formula	case	method	remark	result
amorphous In-Zn oxide (In:Zn = 1:1)	Zn atom (with a share of the trapped electrons; neighbours O at 1.98, 1.98 and 2.12 Å; nearest metal Zn at 2.50 Å; 2.16 Å from the defect) at an O vacancy holding one H (charge -1; as H on metal; the missing O was bonded to 1 In and 3 Zn; nearest metals Zn at 2.2 Å, Zn at 2.2 Å, Zn at 2.2 Å, In at 2.3 Å and Zn at 2.7 Å)	r2SCAN ΔSCF	not checked against measurements; a learned potential made the glass; it may ionize in a larger cell; metals trap two of the electrons, and in HSE06 such forms are almost never as stable as charge +1; without the cell's charged background, about 0.2 eV higher per unit of positive charge	core-electron binding energy shift ΔCEBE of Zn 2p from the Zn mean in the defect-free film 0.23 eV
amorphous In-Ga-Zn oxide (In:Ga:Zn = 5:1:3)	Zn atom (neighbours O at 1.93, 1.94 and 1.96 Å; H at 1.70 Å; nearest metal In at 2.96 Å; 1.7 Å from the defect) at interstitial H (charge -1; as H on metal; nearest metals Zn at 1.7 Å, In at 1.9 Å, Zn at 2.5 Å, Ga at 2.9 Å and In at 3.2 Å)	HSE06 ΔSCF on r2SCAN geometries	not checked against measurements; a learned potential made the glass; usually not the lowest form at this charge; without the cell's charged background, about 0.2 eV higher per unit of positive charge	core-electron binding energy shift ΔCEBE of Zn 2p from the Zn mean in the defect-free film 0.17 eV
amorphous InGaZnO_x (In/Ga/Zn molar ratio 3/1/1)	Zn atom (with a share of the trapped electrons; neighbours O at 1.96, 1.97 and 2.18 Å; nearest metal Zn at 2.51 Å; 1.55 Å from the defect) at an O vacancy with one H 2.1 Å away (charge -1; as H on metal; the missing O was bonded to 1 In and 3 Zn; the metals nearest to the vacant site are Zn at 1.6 Å, Zn at 1.9 Å, In at 2.0 Å, Zn at 2.7 Å and Zn at 3.3 Å)	LAK ΔSCF on r2SCAN geometries	not checked against measurements; a learned potential made the glass; it may ionize in a larger cell; metals trap two of the electrons, and in HSE06 such forms are almost never as stable as charge +1; without the cell's charged background, about 0.2 eV higher per unit of positive charge	core-electron binding energy shift ΔCEBE of Zn 2p from the Zn mean in the defect-free film -0.03 eV
gallium zinc oxide (amorphous, 1 Ga per 1 Zn)	nearest metal to an H on metal at interstitial H (charge -1)	LAK ΔSCF on r2SCAN geometries	not checked against measurements; a learned potential made the glass; without the cell's charged background, about 0.2 eV higher per unit of positive charge; some sites aren't minima in HSE06; some sites include a lasting rearrangement of the glass; most sites probably have a lower form	avg. ΔBE(Zn 2p) (25 Zn sites, vs. mean Zn BE of the defect-free film) -0.07 eV; minimum Zn 2p core-level binding-energy shift over 25 Zn sites (relative to the Zn mean in the defect-free film) -0.57 eV; Zn 2p binding energy minus its mean over Zn atoms in the defect-free film, highest of 25 sites where the atom in question is Zn 0.56 eV; Zn 2p core-level binding energy shift relative to the Zn average in the defect-free film, averaged over the 17 sites bonded to 3 O and 1 H 0.03 eV; Zn 2p core-level binding energy shift relative to the Zn average in the defect-free film, averaged over the 8 sites bonded to 4 O and 1 H -0.27 eV
amorphous InGaZnO_x (In/Ga/Zn molar ratio 3/2/1)	Zn atom (neighbours O at 1.92, 1.92, 2.03 and 2.23 Å; nearest metal In at 3.08 Å; 2.61 Å from the defect) at an O vacancy (charge +2; the missing O was bonded to 1 In, 1 Ga and 2 Zn; nearest metals In at 2.2 Å, Zn at 2.3 Å, Ga at 2.5 Å, Zn at 2.6 Å and In at 3.6 Å)	HSE06 ΔSCF on r2SCAN geometries	not checked against measurements; a learned potential made the glass; includes a lasting rearrangement of the glass; without the cell's charged background, about 0.2 eV higher per unit of positive charge	core-electron binding energy shift ΔCEBE of Zn 2p from the Zn mean in the defect-free film 0.63 eV
gallium zinc oxide (amorphous, 1 Ga per 2 Zn)	Zn atom (neighbours O at 1.90, 1.95 and 2.06 Å; H at 1.66 Å; nearest metal Zn at 2.92 Å; 1.66 Å from the defect) at interstitial H (charge -1; as H on metal; nearest metals Zn at 1.7 Å, Ga at 1.7 Å, Zn at 2.7 Å, Zn at 3.0 Å and Zn at 3.1 Å)	r2SCAN ΔSCF	not checked against measurements; a learned potential made the glass; usually not the lowest form at this charge; without the cell's charged background, about 0.2 eV higher per unit of positive charge	core-electron binding energy shift ΔCEBE of Zn 2p from the Zn mean in the defect-free film -0.06 eV
indium zinc oxide (amorphous, 1 In per 3 Zn)	Zn atom (with a share of the trapped electrons; neighbours O at 1.92 and 1.94 Å; nearest metal Zn at 2.39 Å; 1.74 Å from the defect) at an O vacancy with one H 3.9 Å away (charge -1; as H on metal; the missing O was bonded to 1 In and 3 Zn; the metals nearest to the vacant site are Zn at 1.5 Å, Zn at 1.7 Å, Zn at 1.8 Å, Zn at 2.6 Å and Zn at 2.9 Å)	r2SCAN ΔSCF	not checked against measurements; a learned potential made the glass; metals trap two of the electrons, and in HSE06 such forms are almost never as stable as charge +1; without the cell's charged background, about 0.2 eV higher per unit of positive charge	core-electron binding energy shift ΔCEBE of Zn 2p from the Zn mean in the defect-free film 0.51 eV
amorphous InGaZnO_x (In/Ga/Zn molar ratio 1/3/6)	Zn atom (neighbours O at 1.94, 1.97 and 2.05 Å; H at 1.62 Å; nearest metal Ga at 3.10 Å; 1.62 Å from the defect) at an O vacancy with one H 3.6 Å away (charge -1; as H on metal; the missing O was bonded to 4 Zn; the metals nearest to the vacant site are Zn at 1.6 Å, In at 1.6 Å, Zn at 1.9 Å, Zn at 3.3 Å and Zn at 3.5 Å)	r2SCAN ΔSCF	not checked against measurements; a learned potential made the glass; metals trap two of the electrons, and in HSE06 such forms are almost never as stable as charge +1; without the cell's charged background, about 0.2 eV higher per unit of positive charge	core-electron binding energy shift ΔCEBE of Zn 2p from the Zn mean in the defect-free film -0.12 eV
amorphous InGaZnO_x (In/Ga/Zn molar ratio 1/1/4)	Zn atom (with a share of the trapped electrons; neighbours O at 2.03, 2.03 and 2.04 Å; nearest metal Zn at 2.67 Å; 1.66 Å from the defect) at an O vacancy with one H 3.4 Å away (charge -1; as H on metal; the missing O was bonded to 1 Ga and 2 Zn; the metals nearest to the vacant site are Zn at 1.6 Å, Zn at 1.7 Å, Zn at 2.1 Å, Zn at 2.2 Å and Zn at 3.3 Å)	LAK ΔSCF on r2SCAN geometries	not checked against measurements; a learned potential made the glass; it may ionize in a larger cell; metals trap two of the electrons, and in HSE06 such forms are almost never as stable as charge +1; includes a lasting rearrangement of the glass; without the cell's charged background, about 0.2 eV higher per unit of positive charge	core-electron binding energy shift ΔCEBE of Zn 2p from the Zn mean in the defect-free film -0.03 eV
amorphous InGaZnO_x (In/Ga/Zn molar ratio 1/2/1)	Zn atom (neighbours O at 1.88, 1.90, 1.94 and 2.20 Å; nearest metal Ga at 2.83 Å; 3.06 Å from the defect) at interstitial H (charge +1; as a hydroxyl; nearest metals Ga at 2.4 Å, Ga at 2.8 Å, Ga at 2.8 Å, Zn at 2.8 Å and Ga at 2.9 Å)	HSE06 ΔSCF on r2SCAN geometries	not checked against measurements; a learned potential made the glass; includes a lasting rearrangement of the glass; without the cell's charged background, about 0.2 eV higher per unit of positive charge	core-electron binding energy shift ΔCEBE of Zn 2p from the Zn mean in the defect-free film -0.39 eV
amorphous HfO2 on amorphous In3GaZn2O8	Zn atom (bonded to 3 O at 1.85 to 1.94 Å; 2.1 Å from the defect's centre; 1.5 Å into the amorphous In3GaZn2O8 from the interface) at an O vacancy (charge +2; 0.5 Å into the amorphous In3GaZn2O8 from the interface) in a stack	HSE06 ΔSCF	atoms' shifts narrowly missed their lab check; one small model of the interface; includes a wider rearrangement of the stack	XPS binding-energy shift of Zn 2p from the same atom's defect-free value 1.52 eV
gallium zinc oxide (amorphous, 1 Ga per 5 Zn)	Zn atom (with a share of the trapped electrons; neighbours O at 1.99, 2.00 and 2.12 Å; nearest metal Ga at 2.43 Å; 2.71 Å from the defect) at interstitial H (charge -1; as a hydroxyl; nearest metals Zn at 2.4 Å, Zn at 2.6 Å, Zn at 2.7 Å, Zn at 2.7 Å and Zn at 2.7 Å)	r2SCAN ΔSCF	not checked against measurements; a learned potential made the glass; metals trap two of the electrons, and in HSE06 such forms are almost never as stable as charge +1; includes a lasting rearrangement of the glass; without the cell's charged background, about 0.2 eV higher per unit of positive charge	core-electron binding energy shift ΔCEBE of Zn 2p from the Zn mean in the defect-free film -0.05 eV
amorphous In-Zn oxide (In:Zn = 1:5)	Zn atom (neighbours O at 1.85, 1.88 and 1.89 Å; nearest metal Zn at 2.88 Å; 2.35 Å from the defect) at an O vacancy (charge +2; the missing O was bonded to 1 In and 2 Zn; nearest metals In at 2.1 Å, Zn at 2.3 Å, Zn at 2.4 Å, Zn at 3.1 Å and Zn at 3.1 Å)	r2SCAN ΔSCF	not checked against measurements; a learned potential made the glass; without the cell's charged background, about 0.2 eV higher per unit of positive charge	core-electron binding energy shift ΔCEBE of Zn 2p from the Zn mean in the defect-free film 0.44 eV
sphalerite ZnSe	interstitial Se (Seᵢ), charge 0, atom: Zn with 4 Se at 2.42 to 2.49 Å, 2.5 Å from the defect	HSE06 ΔSCF on r2SCAN geometries	such values missed their lab check, which had only other elements	ΔE_B(Zn 2p) relative to the perfect crystal -0.08 eV
amorphous InGaZnO_x (In/Ga/Zn molar ratio 2/1/3)	Zn atom (neighbours O at 1.96, 1.97, 2.02 and 2.06 Å; nearest metal Zn at 2.67 Å), defect-free, quenched sample 3	LAK ΔSCF on r2SCAN geometries	not checked against measurements; a learned potential made the glass	core-electron binding energy shift ΔCEBE of Zn 2p from the Zn mean in the defect-free film 0.37 eV
indium zinc oxide (amorphous, 1 In per 2 Zn)	Zn atom (neighbours O at 1.83, 1.92 and 1.93 Å; nearest metal Zn at 2.78 Å; 2.28 Å from the defect) at an O vacancy (charge +2; the missing O was bonded to 1 In and 3 Zn; nearest metals Zn at 2.3 Å, In at 2.4 Å, Zn at 2.8 Å, Zn at 2.9 Å and Zn at 3.0 Å)	r2SCAN ΔSCF	not checked against measurements; a learned potential made the glass; without the cell's charged background, about 0.2 eV higher per unit of positive charge	core-electron binding energy shift ΔCEBE of Zn 2p from the Zn mean in the defect-free film 0.89 eV